Q: What does r2SCAN give for a Ga atom (neighbours O at 1.83, 1.87, 1.88 and 1.92 Å; nearest metal Zn at 2.89 Å; 2.22 Å from the defect) at an O vacancy (charge +2; the missing O was bonded to 2 In and 2 Ga; nearest metals Ga at 2.2 Å, In at 2.3 Å, Ga at 2.3 Å, In at 2.7 Å and Zn at 3.0 Å) in amorphous InGaZnO4 (a-InGaZnO4) (remark: such values missed their lab check; a learned potential made the glass; includes a lasting rearrangement of the glass)?
A: The quadrupole coupling C_Q of ⁷¹Ga is 56.6 MHz and the field-gradient asymmetry η is 0.13.